Computed values

Ge DB backed by three Ge atoms near the Ge(001)/Al₂O₃ interface, 0.5 Å into the Ge from interface 2, the lower (001) face of Ge against Al2O3
functional: HSE06 hybrid DFT
remark: one site in one model; shallow levels aren't counted
stable charge with the Fermi level at the VBM of Ge: 0.00 e
stable charge with the Fermi level at the CBM of Ge: -1 e

Ge DB backed by three Ge atoms near the Ge(001)/GeO₂ interface, 1.4 Å into the Ge from interface 2
functional: TASK
remark: one site in one model; shallow levels aren't counted
stable charge with the Fermi level at the VBM of Ge: 0.00 e
stable charge with the Fermi level at the CBM of Ge: -1 e